We ran DD-PBE0 on zinc-blende MgSe (F-43m) and found that its calculated band gap is 4.00 eV. In experiments on it, the band gap is 4.05 eV (zinc blende, 300 K). When Pd substituting for Pb in PbO2 (Pnma) (1 in 8) is calculated with LDA (remark: doubtful: the average over energy may be far from the value at the Fermi level itself, and can even change the other way), the near-Fermi-level density of states (DOS, window half-width ≈ 0.4 eV) is 0.325 states/eV per atom. We ran MS0 on the (010) surface plane of MgCdO2 (Pmmn) (9.0 Å slab) (remark: doubtful: it includes the strain energy of another functional's geometry) and found that its surface energy γ is 0.66 J/m^2. When Cu8In3Sn (P3m1) is calculated with WC, the near-Fermi-level density of states (DOS, window half-width ≈ 0.4 eV) is 0.266 states/eV per atom. We ran PET-OMat-S (machine-learned potential) on a neutral vacant Sr site (site 2 of 3) in Sr6Sn2O (P21/c) (36-atom supercell, elemental reference states) and found that its formation energy is 0.58 eV. We ran PBEsol on Cu3AgCd2Si2S4Te4 (C2) and found that its mixing energy relative to Cu2CdSiS2Te2 and Ag2CdSiS2Te2 in the Fmm2 structure is 3.050 meV per atom. We ran PET-OMat-S (machine-learned potential) on La3PdGe3 (Imm2) and found that its formation energy per atom is -0.87 eV per atom. When the (110) surface of Fe4GaAl5 (P4/mmm) (8.2 Å film) is calculated with HSE06, the net magnetization is 0.94 Bohr magnetons per atom. When the (110) surface of ZrPd4Zn5 (P4/mmm) (4.3 Å film) is calculated with HSE12s, the work function Φ is 4.39 eV. When Y4ScS4 (I4/m) is calculated with PBEsol, the formation energy per atom is -1.88 eV per atom. When a Bi-on-Sn substitution in ScPt9Sn2 (P4/mmm) (1 of 4 replaced) is calculated with PBEsol, the near-Fermi-level density of states (DOS, window half-width ≈ 0.4 eV) is 0.422 states/eV per atom. When the (010) surface of CsBr3 (Pnma) (9.8 Å film) is calculated with r²SCAN, the E_vac − E_CBM is 3.84 eV. We ran BLYP on SrAu2SnSe3S (P1) (remark: doubtful: it includes the strain energy of another functional's geometry) and found that its formation energy per atom is -0.66 eV per atom. When Cu4In3GaO8 (P2/m) is calculated with HSE06, the calculated maximum gap around the Fermi energy is 1.761 eV and the calculated ε(lowest unoccupied) − ε(highest occupied) is 1.761 eV. When ScIrAu2 (P4/mmm) is calculated with HSE06, the near-Fermi-level density of states (DOS, window half-width ≈ 0.4 eV) is 0.143 states/eV per atom. When Hf2Zr3TiFeSe2 (Cm) is calculated with r2SCAN+rVV10, the formation energy per atom is -0.64 eV per atom. We ran r²SCAN on the (11-20) surface of LiAgC2 (P-6m2) (9.4 Å film) and found that its surface energy γ is 0.32 J/m^2. We ran r²SCAN on a (111) film of Ti3Te (about 7 Å thick) and found that its near-Fermi-level density of states (DOS, window half-width ≈ 0.2 eV) is 1.387 states/eV per atom. We ran M06-SX on MgCd2Ga (Cmcm) and found that its calculated band gap is 0.00 eV. We ran PET-MAD-S 1.6 (machine-learned potential) on the (010) surface plane of K2N2F (C2/m) (3.8 Å slab) and found that its surface energy γ is 0.34 J/m^2. When a neutral O interstitial in RuAgO3 (Pmmm) (30-atom cell, from the pure elements) is calculated with HSE06 (remark: doubtful: it includes the strain energy of another functional's geometry), the formation energy is 2.22 eV. When Pb substituting for Ca (site 1 of 3) in Ca5Y3S8 (R-3m) (1 in 10) is calculated with HSE06, the near-Fermi-level density of states (DOS, window half-width ≈ 0.4 eV) is 0.239 states/eV per atom. We ran WC on the (100) surface of InGa2Al3P6 (C2) (17.6 Å film) (remark: doubtful: it includes the strain energy of another functional's geometry) and found that its surface energy γ is 0.91 J/m^2. We ran r2SCAN+SOC on Ta2Sn (I4/mmm) and found that its cell volume per atom is 18.9 A^3/atom. When a P-on-Se substitution (site 1 of 2) in TiSn3S4Se4 (C2) (1 of 8 replaced) is calculated with AM05, the calculated ε(lowest unoccupied) − ε(highest occupied) is 0.000 eV. When YSc4CuS8 (R3m) is calculated with r²SCAN, the unit-cell edge length a is 7.515 Å and the unit cell dimension c is 18.76 Å. When Sr2CaPd4In3 (P-4m2) is calculated with PBEsol (remark: doubtful: it relaxed to a cell whose proportions differ from the given one's by over 8%), the near-Fermi-level density of states (DOS, window half-width ≈ 0.4 eV) is 0.555 states/eV per atom. When the (10-10) surface of Ti3Co2Al3 (P-62m) (5.8 Å film) is calculated with PBEsol, the near-Fermi-level density of states (DOS, window half-width ≈ 0.2 eV) is 0.987 states/eV per atom. We ran SCAN on K2TeI2Br2 (Fmmm) (remark: doubtful: it includes the strain energy of another functional's geometry) and found that its formation energy per atom is -1.27 eV per atom. When a Bi-on-Al substitution in β1-Cu3Al (doped with 25% bismuth) is calculated with OFR2 (remark: doubtful), the near-Fermi-level density of states (DOS, window half-width ≈ 0.4 eV) is 0.309 states/eV per atom. When a Te-on-Cl substitution (site 1 of 2) in Cs4AuHCl2 (P2/m) (1 of 8 replaced) is calculated with HSE06, the unit-cell edge length a is 8.760 Å, the cell length b is 5.021 Å, the unit cell dimension c is 8.585 Å, the mean dopant-site bond length (CN = 6) is 3.859 Å and the atomic volume change ΔΩ/Ω_0 is 1.884 %. We ran r²SCAN on the (110) surface of HfS (I41md) (3.6 Å film) and found that its surface energy γ is 1.68 J/m^2.